First-principles data

PBE0-D3(BJ)/SMD//B3LYP-D4 gives the aqueous cleavage of the Si-O bond of SiF2-O in the ring SiF2O(SiH2O)2 (a cluster model of strained SiO2) by water (helped by H3PO4) (3 further explicit waters, etchant at 1 mol/L, associative path) (remark: this method missed its lab check; the change with temperature is unreliable) a log10 of the Eyring rate constant per bond (s⁻¹) at 80 °C and 1 M etchant of 3.3 and a log10 of the Eyring rate constant per bond (s⁻¹) at 160 °C and 1 M etchant of 3.1.